Computed values

formula; space group; system; functional; remark; result
bare W(100); -; one impact of a neutral 25 eV He atom, incident along the normal, on a line that passes 1.63 Å from W at the top and 1.06 Å from W 1.5 Å below the top, slab at 0 K; r2SCAN molecular dynamics; one trajectory, not a mean; "closest-approach distance r_min of the projectile to any tungsten atom 1.04 Å; highest single-atom tungsten recoil energy in the target 1.76 eV"
a free-standing (101) film of 8 cation layers cut from polar orthorhombic (Pca21) ZrO2; -; polar axis c, with 2 × (OH⁻ added on the positive face and H⁺ added on the negative face) per 37 Å² cell; r2SCAN+rVV10; "not checked against measurements; the bare film is only metastable; it may have no barrier to the lower form; sensitive to the arrangement of H; only metastable"; change in ionization potential relative to the bare film (from the bulk VBM, averaged over both surfaces) -1.23 eV
β-Si3N4(0001) terminated with 6.0 NH2 and 6.0 NH groups per nm²; -; "reaction N-H* + N-Al(NH2)2* → (N)2Al(NH2)* + NH3 (condensation; following N-H* + AlMe3 → N-AlMe2* + CH4 and then N-AlMe2* + NH3 → N-AlMe(NH2)* + CH4 and then N-AlMe(NH2)* + NH3 → N-Al(NH2)2* + CH4; the grafted Al is bonded to one N and two NH2 of the surface), A_cell = 1.50 nm²"; HSE06-D3(BJ)//r2SCAN+rVV10; not checked against measurements; "energy of the separated products relative to the initial state 1.27 eV; ΔE (reaction, separated products, best site found) 0.31 eV; reaction energy with the products still adsorbed 0.45 eV; desorption energy of the gas-phase product 0.81 eV"
shorted FeCAP made of (001)-oriented Pca21 Hf0.5Zr0.5O2 and W(110) electrodes; -; 8 cation planes thick, ordered alloy, bcc W strained to fit the film, single domain, polarization counted from cubic fluorite, with Ge in place of all the outermost cations at its top interface; PBEsol with a finer k-mesh on r2SCAN+rVV10 geometries; "not checked against measurements; an interface reacted"; energy of the up-polarized state relative to the down-polarized state -0.09 J/m2
β-Ga2O3; C2/m; N on O's site next to a vacancy of O, on the O site with 4 Ga neighbours at a mean 2.01 Å and the O site with 3 Ga neighbours at a mean 1.87 Å, net spin 1 μB at charge 0 and 0 μB at charge -1, in a metastable form at charge 0; HSE06 + one-dimensional multiphonon theory; "one charge is never the lowest (negative U); the host also self-traps holes; from an extrapolated curve; other routes probably dominate; such values missed their lab check badly, and real capture can be far faster"; "hole trapping cross-section at 300 K, direct multiphonon mechanism, trap charge -1 before capture 5.5e-17 cm²; hole trapping cross-section at 150 K, direct multiphonon mechanism, trap charge -1 before capture 3.2e-17 cm²; hole trapping cross-section at 450 K, direct multiphonon mechanism, trap charge -1 before capture 1.3e-16 cm²; hole capture coefficient Cp at 300 K by direct multiphonon capture, initial charge state -1 3.3e-10 cm³/s; Ea of the hole-capture cross-section σp(T) around 300 K (initial charge state q = -1) 0.04 eV"
amorphous indium-zinc oxide (1:2 In:Zn); -; In atom (bonded to 5 O at 2.09 to 2.20 Å), undefected host, quenched structure no. 3; r2SCAN with semicore states; "such values missed their lab check, which had only other elements; a learned potential made the glass"; ¹¹⁵In nuclear quadrupole coupling constant (C_Q) 315 MHz
dissociation of adsorbed AlI into adsorbed Al and I on Al/Rh-terminated RhAl(110) precovered with 7.9 P per nm²; -; slab cell with a surface area of 1.01 nm²; r2SCAN+rVV10//rev-vdW-DF2; "the same calculation in rev-vdW-DF2 missed its lab check on clean surfaces' barriers; the surface itself rearranges; the layer rearranges into a lower form than its reference; the layer has a lower arrangement that the search missed; counts from the reactant's rearranged layer; the search may have missed a lower arrangement of the layer"; forward activation barrier from the adsorbed reactant 1.57 eV
CH3CH2I* → C2H5* + I* on Rh(111) precovered with 5.0 I/nm²; -; slab cell with a surface area of 1.01 nm²; RPBE//rev-vdW-DF2; not checked against measurements; reaction energy for separately adsorbed reactants and products 0.15 eV
zinc-blende GaP; F-43m; complex of a Si-for-Ga substitution and a P monovacancy, charge +1, spin 1/2, about Cs symmetry, nucleus: P with 1 Si at 2.29 Å and 3 Ga at 2.39 Å, 2.29 Å from the atom with the most spin, mean of 2 alike; PBEsol on HSE06 geometries; "this charge is never the stable one; the isotropic part lacks core polarization; in a test radical the isotropic part was over 25% off the all-electron value"; "isotropic component of the phosphorus-31 hyperfine tensor 70.2 MHz; dipolar ³¹P hyperfine coupling T (A∥ = A_iso + 2T) 14.8 MHz"
Al(C2H5)3 on Al/Co-terminated CoAl(110) with 4.4 preadsorbed C2H5 per nm²; -; slab cell with a surface area of 0.91 nm²; RPBE//rev-vdW-DF2; "the same calculation in rev-vdW-DF2 missed its lab check on clean surfaces; an adsorbed state may be short-lived; it may split as it lands"; adsorption energy E_ads (negative = bound) 0.48 eV
tetragonal SrTiO3; I4/mcm; Au on Ti's site, net spin 0 μB at charge -1 and 1 μB at charge -2; DFT (r2SCAN); "one charge is never the lowest (negative U); depends on the cell's size; may include a distortion of the host itself; such values missed their lab check"; "E_rel (q = -1, from the q = -2 geometry) 1.02 eV; Huang–Rhys factor S for relaxation in charge state -1 from the geometry of charge state -2 29; effective vibrational energy ħΩ of the charge -1 state along the -1/-2 configuration coordinate 28 meV; effective vibrational energy ħΩ of the charge -2 state along the -1/-2 configuration coordinate 28 meV; emission FWHM at 0 K for hole capture in charge state -2 0.49 eV"
Pt(111)/wz-AlN(0001)/Pt(111) heterostructure under short-circuit conditions; -; 8 cation planes thick, fcc Pt strained to fit the film, single domain, with 1/3 F added for each outermost cation at its top interface, polarized toward the top interface; LDA on r2SCAN+rVV10 geometries; "not checked against measurements; an electrode reconstructed; an electrode reconstructed in the reference capacitor"; shift in the top-electrode electron injection barrier, referenced to the stoichiometric interface -0.53 eV
zirconium at a Σ = 27 (115)[1-10] symmetrical tilt boundary in an fcc copper bicrystal; -; 1 solute atom per 1.00 nm²; RPBE; only its sign in r2SCAN was checked against measurements; Δ(2γ_int) per solute atom in the Rice-Wang model, solute at its most stable site on either fracture surface (negative = embrittling) 0.43 eV
CuI + Al(C2H5)3 → Cu(C2H5) + Al(C2H5)2I (gas-phase ligand exchange); -; -; PW6B95-D3(BJ)//ωB97X-D3(BJ); not checked against measurements; ΔHr(T = 298 K) 17.7 kJ mol⁻¹
Al on Ga's site near the interface of amorphous Al2O3 on amorphous InGaZnO4; -; 0.4 Å into the amorphous InGaZnO4 from interface 1, at a site bonded to 4 O, Fermi level at the VBM of amorphous InGaZnO4, against fcc Al and α-Ga; hybrid DFT (HSE06); "one site in one model; a hybrid's energy for a metal is a doubtful reference; not checked against measurements"; formation energy, charge state 0 -2.61 eV
wurtzite GaN; P63mc; complex of an Al-for-Ga substitution and a Cd-for-Ga substitution, charge 0, spin 1/2, about Cs symmetry, nucleus: Al with 4 N at 1.85 to 1.91 Å, part of the defect, 3.38 Å from the atom with the most spin; DD-PBE0 on HSE06 geometries; the isotropic part lacks core polarization; "²⁷Al isotropic hyperfine coupling constant -2.34 MHz; b(²⁷Al) = (A∥ − A_iso)/2 -0.31 MHz"
In/La co-substituted wurtzite AlN with cation-site fractions of 4.17% In and 4.17% La; -; zero stress, single Al44In2La2N48 SQS, lowest-energy unconstrained switching path found, 48 f.u. reversed; DFT (r2SCAN); not checked against measurements; ferroelectric switching barrier 75.9 meV per formula unit
initially bare Ru(0001), then modified (added Cl: 15.9 per nm²); -; recoil ejection of Cl from the surface, kick along the outward normal to the Cl atom, which has 1 Cl-Ru bond to the surface and is outermost, 0.76 nm² cell at 0 K; r2SCAN molecular dynamics; "this method missed its lab check on differences between elements' cohesive energies; may be off, as the trajectory didn't conserve energy well"; "minimum recoil kinetic energy needed to escape the surface 3.41 eV; threshold recoil energy as a multiple of the removal energy without relaxation 1.26"
amorphous gallium-zinc oxide (5:1 Ga:Zn); -; Ga atom (bonded to 5 O at 1.85 to 1.99 Å) (the lower in coupling of 2 such), undefected host, quenched structure no. 6; r2SCAN with semicore states; "such values missed their lab check; a learned potential made the glass"; ⁷¹Ga quadrupolar coupling constant C_Q 8.9 MHz
gaseous MgH(OH); -; name: hydrido(hydroxo)magnesium; binary-encounter-Bethe (BEB) theory on G0W0 levels//ωB97X-D3(BJ); not checked against measurements; "total electron-impact ionization cross section at 100 eV 5.22 Å²; total electron-impact ionization cross section at 200 eV 4.06 Å²; total electron-impact ionization cross section at 500 eV 2.36 Å²; total electron-impact ionization cross section at 1000 eV 1.43 Å²"
gaseous Ru(CO)4(py); -; name: tetracarbonyl(pyridine)ruthenium; r2SCAN-D4//ωB97X-D3(BJ); not checked against measurements; "vertical ionization potential 7.53 eV; adiabatic ionization energy 6.67 eV; vertical electron affinity (VEA) 0.69 eV; adiabatic electron affinity (AEA) with the anion as a loose complex of fragments 1.33 eV; vertical detachment energy of the anion (weakly bound fragments) 2.81 eV"
alpha-quartz GeO2; P3121; interstitial Ga (Ga_i) diffusion, path: the lowest for long-range travel along one line, charge +3; DFT (PBEsol); "a rival form or path lies close; not checked against measurements"; "migration volume (positive if pressure raises the barrier) -2.0 Å³; ∂Em/∂ε_biax in the (001) plane, tensile strain positive -3 meV/%; (∂Em/∂ε)_min over orientations, uniaxial stress along [100], tension positive -12 meV/%; highest change in migration barrier per unit tensile strain over all orientations, uniaxial stress along [100] 21 meV/%"
reaction Mo(N(CH3)2)4* → Mo(N(CH3)2)3* + N(CH3)2* on Mo/Si-terminated tetragonal MoSi2(110); -; -; rev-vdW-DF2; this method puts whole depositions too far uphill; reaction energy for separately adsorbed reactants and products -0.58 eV
uncovered monoclinic WO3(001); -; reaction TiCl4 → TiCl3* + Cl* (dissociative adsorption), in-plane supercell area 1.08 nm²; r2SCAN+rVV10; this method missed its lab check on barriers; "Ea (relative to the adsorbed state) 0.45 eV; transition-state energy relative to the separated reactants -0.68 eV; ΔE‡_rev 0.13 eV; maximum uphill energy along the reaction pathway, from any state to any later one 0.45 eV"
amorphous InGaZnO_x (In/Ga/Zn molar ratio 4/1/1); -; "In atom (with a share of the trapped electrons; neighbours O at 2.18, 2.21, 2.21, 2.25 and 2.36 Å; nearest metal In at 2.89 Å; 3.93 Å from the defect) at interstitial H (charge -1; as a hydroxyl; nearest metals In at 2.6 Å, In at 2.7 Å, In at 2.8 Å, Zn at 3.2 Å and In at 3.2 Å)"; DFT (r2SCAN); "not checked against measurements; a learned potential made the glass; it may ionize in a larger cell; metals trap two of the electrons, and in HSE06 such forms are almost never as stable as charge +1; without the cell's charged background, about 0.2 eV higher per unit of positive charge; with the core hole its sign may differ"; "ΔEB(In 1s, initial state) with respect to the pristine-film In average 0.47 eV; change in the atom's initial-state In 1s binding energy on introducing the defect 0.29 eV"
amorphous In-Ga-Zn oxide (In:Ga:Zn = 3:1:2); -; "H that isn't a hydroxyl's at an O vacancy holding one H (charge 0; with one electron trapped on metals)"; LAK on r2SCAN geometries; "not checked against measurements; a learned potential made the glass; such forms are almost never the stable ones; most sites may ionize in a larger cell"; "¹H isotropic hyperfine coupling a_iso averaged over 7 sites 76 MHz; A_iso(¹H) (min. of 7 sites) 21 MHz; highest isotropic hyperfine constant a_iso of ¹H across 7 sites 114 MHz; site-to-site variation in the isotropic ¹H hyperfine coupling (1σ, 7 sites) 33 MHz"
O vacancy in the near-interface region of amorphous HfO2 on a single MoS2 layer; -; molecular O2 reference state, Fermi level at Ev of the MoS2 monolayer, site bonded to 4 Hf lying 4.3 Å into amorphous HfO2 from interface 2; r2SCAN+rVV10; "one site in one model; includes a wider rearrangement of the stack; not converged with the cell's size; a lower structure may be missing; not checked against measurements"; formation energy, charge state +2 0.17 eV
Si2H6(ads) → SiH3SiH2(ads) + H(ads) on iPr-dad-precovered (0.6 nm⁻²) Co/Si-terminated CoSi(100); -; 1.56 nm² cell, iPr-dad: 1,4-diisopropyl-1,4-diazabutadiene; harmonic transition-state theory on optB88-vdW//rev-vdW-DF2; "the same calculation in rev-vdW-DF2 missed its lab check on clean surfaces' barriers; it may split as it lands"; "log10 of the rate constant of the forward reaction in s⁻¹ at 200 °C 9.4; log10 of the rate constant of the forward reaction in s⁻¹ at 300 °C 10.0; log10 of the rate constant of the forward reaction in s⁻¹ at 400 °C 10.4"
InP; F-43m; ordered alloy with B on 1 of 8 In sites, neutral In7BP8 supercell, space group F-43m, (111)[11-2] shear, all other stress components relaxed; DFT (r2SCAN); -; "d(In–P) of the most stretched bond at shear strain γ = 0% 2.614 Å; d(In–P) of the most stretched bond at shear strain γ = 1.4% 2.619 Å; d(In–P) of the most stretched bond at shear strain γ = 3.5% 2.628 Å; d(In–P) of the most stretched bond at shear strain γ = 7% 2.646 Å; d(In–P) of the most stretched bond at shear strain γ = 10.5% 2.666 Å; d(In–P) of the most stretched bond at shear strain γ = 14% 2.688 Å"
amorphous In-Ga-Zn oxide (In:Ga:Zn = 1:4:1); -; Ga atom (bonded to 5 O at 1.84 to 2.12 Å), defect-free, quenched sample 8; r2SCAN with semicore states; "such values missed their lab check; a learned potential made the glass"; ⁷¹Ga quadrupolar coupling constant C_Q 9.3 MHz
(101) face of alpha-cristobalite SiO2 carrying 4.9 hydroxyls per square nanometre as single silanols; -; "Ga atom (in C2H6GaN; bonded to N, and to 2 O of the surface) of the adsorbed product of the step O-Ga(NMe2)2* + H → O-Ga(NMe2)* + HNMe2 (earlier: Ga(NMe2)3 monomer binds at O-H and loses NMe2 as HNMe2), coverage = 0.61/nm2"; r2SCAN+rVV10; the product may have lower forms; "internuclear distance of the gallium-nitrogen bond 1.93 Å; shortest adsorbate–surface Ga–O distance 1.82 Å; maximum Ga–O bond distance to the substrate 2.21 Å; z − z(top heavy atom of the adsorbate-free surface) 1.0 Å"
a single Os adatom on Pt(100); -; -; transition-state theory on PBEsol with r2SCAN+rVV10's prefactor; "the same calculation in r2SCAN+rVV10 missed its lab check on barriers; the adatom is metastable, as it's lower once it enters or rearranges the surface"; "hopping rate per path in the easiest direction at 25 °C 7.6e-17 s⁻¹; hopping rate per path in the easiest direction at 100 °C 4.2e-11 s⁻¹; hopping rate per path in the easiest direction at 250 °C 0.00014 s⁻¹; hopping rate per path in the easiest direction at 400 °C 0.61 s⁻¹"